DFT results

We ran r2SCAN meta-GGA on NiCN2 (P63/mmc) and found that its distance between the nearest carbon and nitrogen atoms is 1.23 Å and its distance between the nearest nickel and nitrogen atoms is 2.11 Å.

When UO3 (uranium oxide) (Pm-3m) is calculated with r2SCAN meta-GGA, the distance between the nearest uranium and oxygen atoms is 2.07 Å.